1. Y₄MnFe₂GaO₁₂ (P2₁/c, no. 14): r²SCAN shear modulus 83 GPa, E 217 GPa
2. olivine lithium cobalt arsenate: the RPA on the spins' coupling (on r²SCAN+U's orbitals) energy of antiparallel relative to parallel spins in the random phase approximation -10 meV per magnetic atom, single-anion-mediated magnetic coupling from the RPA -2.4 meV
3. Na₈CeZr₃O₁₂ (C2, no. 5), gap: HSE06, wavelength: 589, thickness: 500: r²SCAN with independent particles and HSE06's gap, at long wavelengths n(0) (IPA) 1.80, long-wavelength birefringence in the independent-particle approximation 0.082
4. La₂Fe₄AlSi₃ (Amm2, no. 38): r²SCAN computed band gap 0.00 eV
5. CoSO₃·5H₂O (P1, no. 1): r²SCAN+rVV10 shear modulus 19 GPa, E 48 GPa
6. TcMn₂Os (P4/mmm, no. 123): r²SCAN shear modulus 91 GPa, E 239 GPa
7. Ti2Nb6O11 (C2/m): r²SCAN+U largest atom-resolved magnetic moment 0.64 μ_B, volume magnetization μ0M 0.00 T, E(lowest non-FM order) − E(FM) -91.4 meV per magnetic atom
8. ScFe3Si2 (P6/mmm): r²SCAN mass density 5.54 g/cm³, E_compound − E_competing phases 6 meV per atom, cohesive energy Ec 5.03 eV per atom, D(EF) 0.17 per eV per atom